DFT results

- TiSSe (I212121), -1% uniaxial strain along [010]: GFN1-xTB (tight binding) (remark: doubtful: it relaxed to a cell whose proportions differ from the given one's by over 8%) V/N 23.2 Å3/atom
- Si2CN4 (Aea2), -4.5% biaxial strain in the (010) plane: PBEsol V/N 12.3 Å3/atom
- monoclinic Pb₂Zn₄SSe₅ (Cm, #8): PBEsol V/N 25.7 Å3/atom
- rhombohedral nitrogen (R3̄c, #167), pressure: 1 GPa: LDA V/N 14.4 Å3/atom
- tetragonal ZrSnSi₂O₈ (I4̄, #82), -3% (001) biaxial strain: r2SCAN V/N 9.6 Å3/atom
- tetragonal SrCoCuGe₂ (I4̄m2, #119): r2SCAN V/N 18.2 Å3/atom
- tetragonal Pt₇GeSi₆ (P4/mmm, #123): PBEsol V/N 14.5 Å3/atom
- rhombohedral ScZrP₂ (R3̄m, #166): SG4 V/N 17.9 Å3/atom
- tetragonal V₇Sn (I4/mmm, #139): MS1 V/N 14.2 Å3/atom
- Ta5Rh (Cmmm): r2SCAN V/N 17.2 Å3/atom
- tetragonal Pd₈SeS (P4̄, #81), uniaxial [100] strain of -0.8%: PBEsol V/N 14.9 Å3/atom
- rhombohedral Pd₃Sb₂Sn₃ (R3̄m, #166): SOGGA11 (remark: doubtful: it relaxed to a cell whose proportions differ from the given one's by over 8%) V/N 22.6 Å3/atom
- Hf2Ti2SSe7 (P3m1): rev-vdW-DF2 V/N 22.9 Å3/atom
- trigonal Ge₃S₂Te₄ (P3m1, #156), pressure: 3 GPa: LDA V/N 22.5 Å3/atom
- BaMnNiP2 (I-4m2): PBEsol V/N 17.5 Å3/atom
- IrNi4CuAl4 (Cm), -1.5% biaxial strain in the (100) plane: PET-OMat-S (machine-learned potential) V/N 12.1 Å3/atom